{"formula": "AgHS", "sg": "C2/m", "case": "Se substituting for S, 1 in 16", "xc": "HSE", "calculated widest gap near the Fermi level [eV]": 1.609, "calculated gap between filled and empty levels [eV]": 1.609}
{"formula": "Cu8Al", "case": "(100) film, about 8 Å thick ({110} on the underlying cubic axes), with Co for the outermost Cu", "xc": "PBEsol+DMFT", "largest lasting moment of a d shell in the paramagnet [μB]": 1.652, "largest instantaneous moment of a d shell [μB]": 1.845}
{"formula": "MgSc₄Ag₂Zn", "sg": "R3̄m", "case": "indium atom occupying a magnesium lattice site (InMg), 1 out of 4", "xc": "r²SCAN", "lattice constant a [Å]": 4.863, "lattice constant c [Å]": 23.80, "mean distance from the doped site to its 14 nearest neighbours [Å]": 3.199, "change in volume per atom [%]": 0.008}
{"formula": "HfZr4NbN6", "sg": "P3m1", "case": "O substituting for N (site 5 of 6), 1 in 18", "xc": "r²SCAN", "lattice constant a [Å]": 3.221, "lattice constant c [Å]": 15.72, "mean distance from the doped site to its 6 nearest neighbours [Å]": 2.362, "change in volume per atom [%]": 0.232}
{"formula": "CoCuAgAl₂", "sg": "Cmcm", "xc": "DFT-LDA", "net moment [μB per atom]": 0.31}
{"formula": "RuIrCu", "sg": "P4/nmm", "case": "(101) surface plane, 10.4 Å thin film", "xc": "SG4", "remark": "doubtful: it includes the strain energy of another functional's geometry", "surface energy [J/m²]": 2.94}
{"formula": "Ti2Ni", "sg": "I4/mcm", "xc": "HSEsol", "calculated band gap [eV]": 0.00}
{"formula": "Ti₃Cu₄Ge₂", "sg": "P31m", "case": "neutral germanium antisite on the copper site (GeCu) (12-fold site), 27-atom cell, μi = μi(pure element)", "xc": "r²SCAN", "defect formation energy [eV]": 0.34}
{"formula": "EuRu₂Si₂", "sg": "I4/mmm", "xc": "r²SCAN", "elastic constant C13 [GPa]": 62.09, "elastic constant C33 [GPa]": 140.8, "elastic constant C44 [GPa]": 71.76, "largest spin moment on one atom [μB]": 6.782, "Poisson's ratio (Hill average)": 0.225, "longitudinal speed of sound in a polycrystal [km/s]": 5.226}
{"formula": "Sc3InS6", "sg": "R3", "xc": "r²SCAN", "calculated widest gap near the Fermi level [eV]": 1.788, "calculated gap between filled and empty levels [eV]": 1.788}
{"formula": "LuH₂Br", "sg": "R3̄m", "case": "freestanding sheet, 1-layer", "xc": "r²SCAN+D4+SOC", "energy of formation [eV per atom]": -1.27}
{"formula": "La6Mn2InGaS14", "sg": "P3", "xc": "GGA-PBEsol", "remark": "not the ground state", "energy of formation [eV per atom]": -1.65}